First-principles data

Q: What does LDA give for BaIrTe (P-6m2)?
A: The energy of formation is -0.55 eV per atom.

Task: estimate the PBEsol+SOC result for cubic Sc2IrCu (Fm-3m, No. 225).
Answer: density of states within about 0.2 eV of the Fermi level 0.577 states/eV per atom